Simulation summary

Calculations on a bilayer of WSiGeN4 (N-Si-N-W-N-Ge-N from the bottom) sliding from AbBcBbA BaAcAaB to AbBcBbA CbBaBbC stacking (stacking written from the bottom layer up, anion sites capitalized) with DFT-LDA (remark: not checked against measurements) yield a peak interlayer shear stress (out of AbBcBbA BaAcAaB stacking) of 1269 MPa.
With r2SCAN+rVV10, we obtain for a parallel GaS bilayer along the AbbA BccB → AbbA CaaC sliding path (+2% in-plane biaxial strain, sites labeled bottom to top, uppercase for anions and lowercase for cations) (remark: not checked against measurements; the shear stress is rough) a maximum interlayer shear stress of 306 MPa.